Within r2SCAN, Sc₂MgAl (space group P4/mmm) is found to have a DOS(EF) of 0.50 per eV per atom. Pt₃Zn₂Ga (space group Cmmm) was studied in r2SCAN, where its DOS(EF) equals 0.20 per eV per atom. Within r2SCAN, Zr₃TaRu₄ (space group R3̄m) is found to have a DOS(EF) of 0.47 per eV per atom. Within r2SCAN, Ba₂AgGa₃ (space group Fmmm) is found to have a DOS(EF) of 0.55 per eV per atom. Within r2SCAN, YRhPt₂Si₂ (space group P3̄m1) is found to have a DOS(EF) of 0.31 per eV per atom. Within r2SCAN, Sc4GaTe3 (space group P2/c) is found to have a DOS(EF) of 0.37 per eV per atom. Zr₂Co₃ (space group Immm) was studied in r2SCAN, where its DOS(EF) equals 0.90 per eV per atom. Within r2SCAN, LiLaPdGe₂ (space group I4̄m2) is found to have a DOS(EF) of 0.40 per eV per atom.